First-principles data

Task: estimate the N12 result for Ir12NiRu3 (Immm) (remark: doubtful: it includes the strain energy of another functional's geometry).
Answer: mixing enthalpy with respect to I4/mmm Ir3Ni and I4/mmm Ir3Ru 4.819 meV per atom